Calculated properties

Interstitial Mg in ScAl7N8 [Cm] (an ordered alloy) was studied in HSE (remark: a lower state may be missing; the carriers may be the host's own; this method missed its lab check on levels), where its zero-phonon line (ZPL) for hole capture at q = +1 equals 4.64 eV, its lattice reorganization energy λ (h⁺ capture, initial q = +1) equals 1.15 eV, its mean phonon energy of the q → q + 1 hole-capture transition with q = +1 equals 72 meV, its lower bound on the electron–phonon coupling strength (Huang–Rhys S) for hole capture at defect charge +1 equals 15.8, its ΔEb (classical, nonradiative hole capture, q = +1) equals 2.66 eV and its Eem (radiative h⁺ capture, initial charge +1) equals 3.49 eV.
A Ga atom (bonded to 4 O at 1.80 to 2.01 Å) in amorphous In-Ga-Zn oxide (In:Ga:Zn = 1:3:2) (defect-free, quenched sample 4) was studied in r²SCAN (remark: such values missed their lab check; a learned potential made the glass), where its ⁷¹Ga NMR quadrupolar coupling parameter C_Q equals 29.3 MHz and its ηQ equals 0.78.
Si on N's site in wurtzite AlN [P63mc] (in the growth that favours it most, with chemical potentials relative to the elements of 0 eV for Si and -3.26 eV for N) was studied in r²SCAN with HSE06 band edges (remark: an unsure finite-size correction; not checked against measurements), where its E_f(q = +5, EF = E_VBM) equals -2.47 eV, its E_f(q = +4, EF = E_VBM) equals -0.30 eV and its E_f(q = +3, EF = E_VBM) equals 0.40 eV.
Within r²SCAN+rVV10 on rescaled rev-vdW-DF2 geometries, a single C-for-Rh substitution 4.3 Å under the mixed Al–Rh termination of RhAl(110) (off-site relaxation of C) (remark: the same calculation in rev-vdW-DF2 missed its lab check on pure metals) is found to have an E_sub (C from CH4(g) − 2 H2(g), Rh to Rh(s)) of 7.19 eV.
A Ti atom (in C6H18N3Ti; bonded to 3 N, and to O of the surface) of the adsorbed product of the step O-H* + Ti(NMe2)4 → O-Ti(NMe2)3* + HNMe2 on hydroxylated (001) surface of anatase TiO2 with 4.7 terminal OH groups per nm² (0.78 nm⁻² coverage) was studied in HSE06 ΔSCF on r²SCAN+rVV10 geometries (remark: its lab check passed, but had no case like this; the real surface's full reconstruction is left out; the product may have lower forms; less sure for a transition metal in a compound), where its EB(Ti 2p3/2) − EB(substrate Ti 2p3/2) equals -2.85 eV.
Within r²SCAN ΔSCF, an O atom (neighbours Ga at 1.85 Å (which has 4 O), Zn at 1.89 Å (4 O), In at 2.10 Å (5 O)) in reduced-density amorphous InGaZnO4 (ρ = 5.53 g cm⁻³) (no defects, quench #3) (remark: not checked against measurements; a learned potential made the glass) is found to have a ΔEB(O 1s) with respect to the pristine-film O average of -0.17 eV.
CHCHCHCHC adsorbed on Si-terminated ZrSi2(021) (axes c < a < b) was studied in RPBE//rev-vdW-DF2 (remark: the same calculation in rev-vdW-DF2 missed its lab check), where its ΔE_form (ref. CH4(g) and H2(g)) equals 6.86 eV.
Within HSE06 on r²SCAN+rVV10 geometries, zinc blende Ga0.75Sc0.25N with Lu on 4.17% of the cation sites (stress-free, one quasi-random Ga34Sc12Lu2N48 cell) (remark: not checked against measurements) is found to have a relative energy (wurtzite phase = 0) of 66.8 meV per formula unit.